(0001)-oriented crystalline SiO₂ (α-quartz) with 9.7 geminal surface hydroxyls per nm², N atom (in C12H31N4W; bonded to C and W; N-C 1.45 Å, N-W 1.76 Å) of reacted W(NtBu)2(NMe2)2 (turned into C12H31N4W (with H from the slab, on O)), coverage 0.70 per nm² | r²SCAN ΔSCF on r²SCAN+rVV10 geometries (remark: not checked against measurements; other products may be lower) | core-level N 1s binding-energy shift (relative to N bonded to C and W in gaseous W(NtBu)2(NMe2)2) 0.58 eV | initial-state part of the N 1s shift (relative to N bonded to C and W in gaseous W(NtBu)2(NMe2)2) 1.11 eV | final-state (screening) part of the N 1s shift (relative to N bonded to C and W in gaseous W(NtBu)2(NMe2)2) -0.53 eV
β-Si₃N₄, silicon-on-nitrogen antisite defect (SiN), charge +1, on the N site with 3 Si at 1.73 Å, atom: N with 4 Si at 1.87 to 1.94 Å, 1.9 Å from the defect | PBEsol ΔSCF on r²SCAN geometries (remark: such values missed their lab check) | N 1s binding energy shift with respect to the corresponding site in the pristine bulk 2.05 eV | N 1s XPS chemical shift vs. the mean of all nitrogen sites in the defect-free crystal 1.76 eV
wurtzite AlN (P6₃mc, #186), calcium substituting for aluminum (CaAl), charge -1, atom: N with 3 Al at 1.82 to 1.83 Å and 1 Ca at 2.19 Å, 2.2 Å from the defect | PBEsol ΔSCF on r²SCAN geometries (remark: such values missed their lab check) | ΔEB(N 1s) relative to the perfect crystal -1.41 eV
clean Ru(0001), N atom (in N2; bonded to N, and to Ru of the surface) of reacted N2O (split into N2 (on Ru) and O (on Ru)), coverage 0.99 per nm² | PBEsol ΔSCF on r²SCAN+rVV10 geometries (remark: not checked against measurements; other products may be lower) | change in N 1s binding energy from that of N bonded to N in N₂O vapour, after adding the surface's pre-adsorption work function -2.98 eV
clean Mo(110), N atom (bonded to N, and to 3 Mo of the surface) of intact adsorbed N2O, coverage 0.89 per nm² | RPBE ΔSCF on r²SCAN+rVV10 geometries (remark: not checked against measurements; at best metastable, as a reacted form is lower) | change in N 1s binding energy from that of N bonded to N in N₂O vapour, after adding the surface's pre-adsorption work function -5.90 eV
sapphire (Al₂O₃), nitrogen–germanium complex (NO–GeAl), charge 0, atom: N with 1 Ge at 1.79 Å and 3 Al at 1.85 to 1.93 Å, part of the defect | r²SCAN ΔSCF (remark: such values missed their lab check) | N 1s binding energy minus that of nitrogen substituting for oxygen in charge state -1 1.50 eV | initial-state component of the N 1s XPS chemical shift, referenced to nitrogen substituting for oxygen in the -1 charge state 1.73 eV | final-state screening term in ΔEB(N 1s) relative to N_O(q = -1) -0.23 eV
hydroxylated monoclinic ZrO2(-111), with 4.5 bridging OH per nm², N atom (bonded to H and 2 Si, and to Zr of the surface; donating an H bond to O) of intact adsorbed SiMe3(NHSiMe3), coverage 0.75 per nm² | HSE06 ΔSCF on r²SCAN+rVV10 geometries (remark: not checked against measurements; a bond of the surface opens) | core-level N 1s binding-energy shift (relative to N bonded to H and 2 Si in gaseous SiMe3(NHSiMe3)) -0.31 eV
hydroxylated m-HfO₂(-111) slab with 2.3 singly coordinated and 2.3 bridge-bonded OH groups per nm² of surface, N atom (in C4H13HfN2; bonded to 2 C and Hf) of the adsorbed product of the step O-Hf(NMe2)3* → O-HfH(NMe2)2* + MeN=CH2 (earlier: Hf(NMe2)4 binds at O-H and loses NMe2 as HNMe2), coverage 0.76 per nm² | PBEsol ΔSCF on r²SCAN+rVV10 geometries (remark: not checked against measurements; the product may have lower forms) | core-level shift (CLS) of N 1s referenced to the N atom with 2 C and one Hf as nearest neighbors in an isolated Hf(NMe2)4 molecule -0.28 eV
InGaZnO₄ (P2/m, #10), tin–nitrogen complex (SnIn–NO), Ga and Zn ordered in rows, charge 0, on the O site with 1 Ga at 1.94 Å and 3 In at 2.21 to 2.23 Å and the In site with 6 O at 2.17 to 2.23 Å, atom: N with 1 Ga at 1.92 Å, 1 Sn at 2.09 Å and 2 In at 2.17 to 2.18 Å, part of the defect | r²SCAN ΔSCF (remark: such values missed their lab check) | N 1s binding energy minus that of nitrogen substituting for oxygen in charge state -1 0.51 eV | initial-state component of the N 1s XPS chemical shift, referenced to nitrogen substituting for oxygen in the -1 charge state 0.69 eV | final-state screening term in ΔEB(N 1s) relative to N_O(q = -1) -0.18 eV
BN (F-43m), C on N's site, charge +1, atom: N with 4 B at 1.51 to 1.62 Å, 2.6 Å from the defect | r²SCAN ΔSCF (remark: such values missed their lab check; less sure, as charge may have moved towards the hole) | ΔEB(N 1s) relative to the perfect crystal 0.69 eV | final-state relaxation contribution to the N 1s BE shift from the perfect-lattice value -0.35 eV
Si₃N₄-covered Si(001), N atom (bonded to 3 Si at 1.74 to 1.76 Å; 5.9 Å from the defect's centre; 0.8 Å into the amorphous Si3N4 from the interface) at a Si vacancy with added 2 H (charge -1; spin moment 1 μB; 4.3 Å into the Si from the interface) in a stack | HSE06 ΔSCF (remark: atoms' shifts narrowly missed their lab check; one small model of the interface; the mean of any spin-split line) | N 1s core-electron binding energy shift (ΔCEBE), zeroed at the interior average of the amorphous Si₃N₄ film without the defect -0.49 eV
amorphous Al₂O₃/amorphous Si₃N₄ heterostructure, N atom (bonded to 2 Si at 1.70 to 1.71 Å and 1 Al at 1.82 Å; 1.5 Å into the amorphous Si3N4 from the interface) in a stack | PBEsol ΔSCF on HSE06 geometries (remark: atoms' shifts narrowly missed their lab check; one small model of the interface) | N 1s binding energy shift relative to the average inside the amorphous Si₃N₄ 0.03 eV | initial-state (IS) term of the N 1s core-level shift (CLS) with the mean line inside the amorphous Si₃N₄ taken as zero 0.12 eV | core-hole screening contribution to the N 1s shift with respect to the average line in the interior of the amorphous Si₃N₄ -0.09 eV
wurtzite GaN (P6₃mc, #186), interstitial nitrogen (Nᵢ), charge -1, atom: N with 1 N at 1.45 Å and 3 Ga at 1.84 to 2.27 Å, part of the defect | PBEsol ΔSCF on r²SCAN geometries (remark: such values missed their lab check) | ΔEB(N 1s) relative to the perfect crystal -0.87 eV
diamond cubic Si, oxygen–nitrogen complex (Oᵢ–Nᵢ), charge +1, atom: N with 3 Si at 1.72 to 1.75 Å, part of the defect | PBEsol ΔSCF on r²SCAN geometries (remark: such values missed their lab check; one k-point can split like atoms by about 0.3 eV) | N 1s binding energy minus that of nitrogen substituting for silicon in charge state -1 0.53 eV
sinoite (Si₂N₂O), phosphorus–carbon complex (PSi–CN), charge 0, atom: N with 1 P at 1.67 Å and 2 Si at 1.74 to 1.77 Å, 1.7 Å from the defect | PBEsol ΔSCF on r²SCAN geometries (remark: such values missed their lab check) | ΔEB(N 1s) relative to the perfect crystal 0.59 eV
4H-SiC, hydrogen–nitrogen complex (Hᵢ–N(C)), 4H polytype, charge 0, on the C site with 4 Si at 1.89 Å, atom: N with 4 Si at 1.84 to 1.93 Å, part of the defect | r²SCAN ΔSCF (remark: such values missed their lab check) | N 1s binding energy minus that of nitrogen substituting for carbon in charge state +1 -0.82 eV | initial-state component of the N 1s XPS chemical shift, referenced to nitrogen substituting for carbon in the +1 charge state -0.84 eV | final-state screening term in ΔEB(N 1s) relative to N_C(q = +1) 0.02 eV
amorphous HfO2 and amorphous SiO2 between TiN(001) electrodes with 1.7 more O per nm², N atom (bonded to 1 Al at 2.02 Å, 4 Ti at 2.14 to 2.23 Å and 1 Hf at 2.33 Å; bonded to the added Al; in the electrode's outer plane against the amorphous HfO2) at Al on Ti's site (in the electrode's outer plane against the amorphous HfO2) in a stack | PBEsol ΔSCF on r²SCAN geometries (remark: atoms' shifts narrowly missed their lab check; one small model of the interface) | N 1s CLS vs. the same atom with the defect absent -0.23 eV | N 1s initial-state shift referenced to the same atom without the defect -0.32 eV | final-state relaxation contribution to the N 1s BE shift vs. the same atom with no defect 0.09 eV
Ir(111)-(2×2) with 0.25 ML of O in fcc sites, N atom (bonded to N and O) of intact adsorbed N2O, coverage 0.98 per nm² | PBEsol ΔSCF on r²SCAN+rVV10 geometries (remark: not checked against measurements; at best metastable, as a reacted form is lower) | core-level N 1s binding-energy shift (relative to N bonded to N and O in gaseous N2O, after adding the adsorbate-free surface's work function) -3.79 eV
β-Ga₂O₃ (C2/m, #12), hydrogen–nitrogen complex (Hᵢ–N(O)), charge 0, on the O site with 3 Ga at 1.84 to 1.94 Å, atom: N with 1 H at 1.03 Å and 3 Ga at 1.88 to 1.96 Å, part of the defect | PBEsol ΔSCF on r²SCAN geometries (remark: such values missed their lab check) | N 1s binding energy minus that of nitrogen substituting for oxygen in charge state -1 1.55 eV
CoSi₂(111) (bare, Si-Co-Si termination), N atom (in C2H6N; bonded to 2 C, and to Si of the surface) of reacted Sn(NMe2)4 (split into C6H18N3Sn (on Co and Si) and C2H6N (on Si)), coverage 0.91 per nm² | RPBE ΔSCF on r²SCAN+rVV10 geometries (remark: not checked against measurements; other products may be lower) | N 1s binding energy shift with respect to N bound to 2 C and one Sn in gas-phase TDMASn after adding the work function of the adsorbate-free surface -0.28 eV
Si₃N₄/GaN system (polar GaN orientations), N atom (bonded to 2 Si at 1.61 to 1.64 Å with an angle of 142°; 2.7 Å from the defect's centre; 3.5 Å into the amorphous Si3N4 from the interface at the Ga face (0001) of GaN) at an N vacancy (charge 0; spin moment 1 μB; 5.1 Å into the amorphous Si3N4 from the interface at the Ga face (0001) of GaN) in a stack | HSE06 ΔSCF (remark: atoms' shifts narrowly missed their lab check; one small model of the interface; the mean of any spin-split line; includes a wider rearrangement of the stack; atoms move off their sites; includes this model's interface dipole) | N 1s CLS vs. the mean BE in the defect-free GaN interior -1.88 eV
Si3N4 on the polar faces of Al0.25Ga0.75N, N atom (bonded to 1 H at 1.02 Å and 3 Si at 1.79 to 1.91 Å; 3.4 Å from the defect's centre; 3.2 Å into the amorphous Si3N4 from the interface at the metal face (0001) of Al0.25Ga0.75N) at an N vacancy (charge 0; spin moment 1 μB; 3.4 Å into the amorphous Si3N4 from the interface at the metal face (0001) of Al0.25Ga0.75N) in a stack | r²SCAN ΔSCF on HSE06 geometries (remark: atoms' shifts narrowly missed their lab check; one small model of the interface; the mean of any spin-split line; includes this model's interface dipole) | N 1s CLS vs. the mean BE in the defect-free Al₀.₂₅Ga₀.₇₅N interior 2.49 eV
Al₀.₂₅Ga₀.₇₅N(0001) with an overlayer of Al₂O₃, N atom (bonded to 3 Al at 1.77 to 1.82 Å; 0.2 Å from the defect's centre; 1.0 Å into the amorphous Al2O3 from the interface at the N face (000-1) of Al0.25Ga0.75N) at an O vacancy (charge 0; 1.1 Å into the amorphous Al2O3 from the interface at the N face (000-1) of Al0.25Ga0.75N) in a stack | PBEsol ΔSCF on HSE06 geometries (remark: atoms' shifts narrowly missed their lab check; one small model of the interface; the glass has partly ordered; atoms move off their sites; includes this model's interface dipole) | N 1s CLS vs. the mean BE in the defect-free Al₀.₂₅Ga₀.₇₅N interior -1.56 eV | N 1s core-level shift in the initial-state approximation, relative to the average for atoms inside the Al₀.₂₅Ga₀.₇₅N in the absence of the defect -1.96 eV | N 1s final-state shift vs. the average peak position in the interior of the pristine Al₀.₂₅Ga₀.₇₅N 0.40 eV
monoclinic HfO2(010) between TiN(001) electrodes, N atom (bonded to 5 Ti at 2.09 to 2.15 Å and 1 La at 2.84 Å; bonded to the added La; in the electrode's outer plane) at La on Hf's site (2.8 Å into the monoclinic HfO2(010) from the electrode's outer plane) in a stack | LAK ΔSCF on r²SCAN geometries (remark: atoms' shifts narrowly missed their lab check; one small model of the interface; the stack has a lower, rebuilt form) | N 1s CLS vs. the same atom with the defect absent -0.03 eV